Simulation summary

cubic Sr2FeGeO6 (space group Fm-3m); r2SCAN+U; mean atoms-in-molecules (AIM) basin volume for Sr: 14.9 Å³; mean atoms-in-molecules (AIM) basin volume for Fe: 6.8 Å³; mean atoms-in-molecules (AIM) basin volume for Ge: 6.0 Å³; mean atoms-in-molecules (AIM) basin volume for O: 11.8 Å³
Ba2CeUO6 (space group C2/m); HSE06; theoretical bandgap energy: 2.72 eV
rhombohedral Nb6C3N (space group R3); r2SCAN; absorptive part of the interband relative permittivity at 0.5 eV: 36; absorptive part of the interband relative permittivity at 0.75 eV: 33; absorptive part of the interband relative permittivity at 1 eV: 40; absorptive part of the interband relative permittivity at 1.25 eV: 35; absorptive part of the interband relative permittivity at 1.5 eV: 30; absorptive part of the interband relative permittivity at 2 eV: 26
tetragonal Au2ZnAl (space group P4mm); r2SCAN; Au–Al nearest-neighbor distance: 2.59 Å; Au–Zn nearest-neighbor distance: 2.61 Å
tetragonal AgAu14Bi (space group P4/mmm); r2SCAN; EFG tensor eigenvalue V_zz for Ag: -1.15 ×10²¹ V/m²; electric field gradient asymmetry η at the silver nucleus: 0.00; EFG tensor eigenvalue V_zz for Bi: 5.01 ×10²¹ V/m²; electric field gradient asymmetry η at the bismuth nucleus: 0.00; absolute value of eQV_zz/h at the bismuth nucleus: 51.1 MHz; highest ν_NQR(Bi): 8.51 MHz
CaSbF5 (space group Pbcm); r2SCAN shifted to the HSE06 gap; n(0): 1.64; electronic part of the relative permittivity (ε_el): 2.69; refractive index at 589 nm: 1.66; birefringence Δn at long wavelengths: 0.050; optical birefringence at 589 nm: 0.052; ν_d: 45
monoclinic Mg3Au2Zn4 (space group C2/m); r2SCAN; Drude plasma frequency: 7.11 eV; r.m.s. Fermi speed: 10.3 ×10⁵ m/s; ρ·λ: 10.6 ×10⁻¹⁶ Ω m²; ω_p,min: 6.30 eV; largest principal value of ω_p: 7.49 eV; resistivity scaling figure of merit ρλ for the best axis: 9.61 ×10⁻¹⁶ Ω m²
triclinic RbSbO(OH)4 (space group P-1); r2SCAN; electron mass 11° off the c-axis: 0.46 m_e; electron effective mass at 8° from [1−10]: 0.49 m_e; effective mass of electrons at an angle of 23° to the normal of the (100) plane: 0.55 m_e
Ba2BiAlO6 (space group R-3m); r2SCAN; ΔE_f: -2.42 eV atom⁻¹
cubic Ru2GaSn (space group Fm-3m); r2SCAN; modulus of elasticity in shear: 86.6 GPa; modulus of elasticity: 228 GPa; Poisson ratio: 0.32; ρ_calc: 10.8 g/cc; incompressibility K: 209 GPa; elastic anisotropy (universal index): 0.16
LaCoGe3 (space group I4mm); r2SCAN; optical reflectivity R at 450 nm: 49 %; optical reflectivity R at 550 nm: 57 %; optical reflectivity R at 633 nm: 58 %; optical reflectivity R at 650 nm: 57 %
monoclinic Au2Zn8Sn (space group C2/m); r2SCAN; real permittivity ε′ at 633 nm: -36; ε_2 at 633 nm: 16
monoclinic ordered Sr3Sb0.5AsP0.5 (space group P21/c); r2SCAN+rVV10; absolute value of eQV_zz/h at the arsenic nucleus: 30.9 MHz; highest ν_NQR(As): 16.7 MHz; EFG tensor eigenvalue V_zz for P: 2.56 ×10²¹ V/m²; electric field gradient asymmetry η at the phosphorus nucleus: 0.89
rhombohedral AgZnIn2 (space group R-3m); r2SCAN; modulus of elasticity in shear: 12.5 GPa; modulus of elasticity: 35.1 GPa; Poisson ratio: 0.40; ρ_calc: 8.12 g/cc; incompressibility K: 58.3 GPa; elastic anisotropy (universal index): 13
monoclinic NaMn3(HPO4)2(PO4) (space group C2/c); r2SCAN+U; energy separation to the next valence band of the same spin: 0.09 eV
GdPd2Si2 (space group I4/mmm); r2SCAN; absolute value of eQV_zz/h at the palladium nucleus: 18.1 MHz; highest ν_NQR(Pd): 5.44 MHz; EFG tensor eigenvalue V_zz for Si: 0.89 ×10²¹ V/m²; electric field gradient asymmetry η at the silicon nucleus: 0.04